Calculated properties

Crystal; Space group; Case; Functional; Remark; Result
Ni5Co(001) surface; P2/m; t_film = 12.0 Å; r²SCAN; -; net magnetization 0.9 μ_B/atom
In5N2P3; Cm; -; HSE06; -; theoretical VBM–CBM gap 0.0 eV
Mg2Pd8Zn; Cmmm; In substituting for Mg, 1 in 6; HSE06; -; DOS near EF (about ±0.4 eV) 0.508 states/eV per atom
BiScO4; Cmmm; point defect Hf(Sc), 1/4 substitution; PET-OMat-S+D3(BJ) (machine-learned potential); -; substitution energy E_sub -1.7 eV
NbTi4ZrN6; P3m1; point defect v(N)^{0} (site 4 of 6), supercell size: 48 atoms; r2SCAN+D3(BJ); doubtful: the cells may differ in a second way, such as a distortion that only some of them made, so their differences needn't come from the stated change; DOS near EF (about ±0.4 eV) 0.390 states/eV per atom
Au3Na2KAs2; R-3m; point defect v(As)^{0}, supercell size: 32 atoms; LDA; doubtful; "total spin magnetic moment of the cell 0.001 μB; maximum local spin moment 0.000 μB"
Cd3ZnS3Te; Cm; -; GGA-PBEsol; without LO-TO splitting; highest phonon wavenumber at q = 0 (without LO–TO splitting) 289 cm^-1
Nb3TaY2Ge4; C222; -; r²SCAN; -; mean atomic volume 19 Å^3/atom
Zn5Pt5La2; Pmmm; point defect Ag(Pt) (next to 6 Zn), 1/10 substitution; mTASK; -; DOS near EF (about ±0.4 eV) 0.399 states/eV per atom
Sn3SiO8; P3; -; r2SCAN-L; -; enthalpy of formation -1.7 eV per atom
Sr2RuH6; Fm-3m; (111) surface, 13.0 Å film; r²SCAN; -; surface energy per unit area 0.5 J m⁻²
Zr4NbCN4; Cm; neutral N interstitial, 30-atom cell; r2SCAN+SOC; -; DOS near EF (about ±0.4 eV) 0.302 states/eV per atom
HgAs2(10-11) surface; P-3m1; t_film = 11.1 Å; LDA; -; workfunction 4.8 eV
AgLaCaSi3; Fmmm; point defect Ge(Si) (site 1 of 2), 1/12 substitution; GGA-PBEsol; -; DOS near EF (about ±0.4 eV) 0.361 states/eV per atom
Sc3Cu2Zn; P4/mmm; Sn substituting for Zn, 1 in 4; r²SCAN; -; "a-axis lattice constant 3.291 Å; unit cell dimension c 9.919 Å; doped-site bond distance d_avg, averaged over the 8 nearest neighbours 2.978 Å; lattice volume change on a per-atom basis 2.004 %"
AlW2; P-3m1; -; HSE06; doubtful: it includes the strain energy of another functional's geometry; enthalpy of formation 0.0 eV per atom
Mg4MnNi7; C2221; middle pair; SevenNet-0 (machine-learned potential); -; defect–defect interaction energy (negative if attractive) -0.077 eV
Pt2Ca5; P-1; point defect Y(Ca) (10-fold site), 1/20 substitution; vdW-DF3-opt2; doubtful: it includes the strain energy of another functional's geometry; substitution energy E_sub 0.1 eV
Ni2CaP2O8; R-3; point defect Sr(Ca), 1/4 substitution; GGA-PBEsol; -; substitution energy E_sub -0.6 eV
ZnPdLa2As2O2; P-4m2; point defect S(As), 1/8 substitution; r2SCAN+rVV10+SOC; -; DOS near EF (about ±0.4 eV) 0.297 states/eV per atom
Al5Ni2PtCo2; P4/mmm; -; MACE-MPA-0 (machine-learned potential); -; K0 184 GPa
wolframite-type TaGaO4; P2/c; point defect Ir(Ga), x_Ir = 12.5%; HSE06; -; "a-axis lattice constant 4.586 Å; lattice parameter b 5.590 Å; unit cell dimension c 4.990 Å; doped-site bond distance d_avg, averaged over the 6 nearest neighbours 2.034 Å; lattice volume change on a per-atom basis 0.639 %"
Pb6MgS7; P-1; point defect Te(S) (site 4 of 4), 1/14 substitution; r2SCAN+rVV10+SOC; doubtful: it includes the strain energy of another functional's geometry; substitution energy E_sub 0.9 eV
WTiO4; P21; -; HSE06; -; theoretical VBM–CBM gap 0.5 eV